Calculated properties

Compound & Symmetry & Functional & Theoretical smallest direct band-gap energy E$_g$,dir [eV] \\
\hline
hafnium tantalum oxide (HfTa$_2$O$_7$) & Pnma & r2SCAN+rVV10 & 3.72 \\
cubic SrF$_2$ & - & DFT-HSE06 & 9.12 \\